hybrid DFT (HSE06) predicts that YPtNi in P-62m has a density of states within about 0.2 eV of the Fermi level of 0.355 states/eV per atom.